Calculated properties

[AM05] (11-20) C4 Si1 Ta1 Ti2 surface (P3m1), 8.2 Å thick film (remark: doubtful: it includes the strain energy of another functional's geometry): surface energy = 2.03 J/m^2
[HSEsol] (001) Nb1 Sn2 surface (I4/mmm), 18.5 Å thick film (remark: doubtful: it includes the strain energy of another functional's geometry): surface energy = 1.25 J/m^2
[r²SCAN] (10-10) Ba1 O1 surface (P63/mmc), 3.9 Å thick film: surface energy = 0.42 J/m^2
[r²SCAN+SOC] (010) Al2 As5 B2 In1 surface (Cm), 3.8 Å thick film (remark: doubtful: it includes the strain energy of another functional's geometry): surface energy = 0.55 J/m^2
[TM] (001) Ta5 Ti1 W6 surface (Immm), 6.8 Å thick film (remark: doubtful: it includes the strain energy of another functional's geometry): surface energy = 3.40 J/m^2
[PBEsol] (100) Mg1 Nb2 S4 surface (Pnnm), 5.7 Å thick film: surface energy = 1.29 J/m^2
[optB88-vdW] (110) Rh1 Ru4 Ti5 surface (P4/mmm), 8.6 Å thick film (remark: doubtful: it includes the strain energy of another functional's geometry): surface energy = 2.58 J/m^2
[HSE06] RuCo2Cu (I-4m2), (100) surface, 7.0 Å film (remark: doubtful: it includes the strain energy of another functional's geometry): surface energy = 2.00 J/m^2
[HSE06] Co2Pt2Ni3 (C2/m), (100) surface, 12.0 Å film (remark: doubtful: it includes the strain energy of another functional's geometry): surface energy = 1.75 J/m^2
[r²SCAN] (10-10) In3 Ir2 Mg3 Rh1 surface (P-62m), 6.6 Å thick film: surface energy = 1.39 J/m^2
[PBEsol] (110) ordered W0.625Mo0.375 surface (P4/mmm), 6.7 Å thick film: surface energy = 3.51 J/m^2
[r²SCAN] MgS (P42/mnm), (100) surface, 10.2 Å film: surface energy = 0.48 J/m^2
[HSE06] (100) Cu1 Nb2 O6 surface (P-1), 7.3 Å thick film (remark: not the ground state): surface energy = 0.66 J/m^2
[HSE06] (100) Nb1 Si6 Ta1 W1 surface (Fmm2), 9.2 Å thick film (remark: doubtful: it includes the strain energy of another functional's geometry): surface energy = 2.31 J/m^2
[PBEsol] (010) Cd1 Mg1 Se1 Te1 surface (Cc), 17.6 Å thick film: surface energy = 0.34 J/m^2
[sX-LDA] IrRhAl2 (Fm-3m), (110) surface, 6.3 Å film (remark: doubtful: it includes the strain energy of another functional's geometry): surface energy = 2.21 J/m^2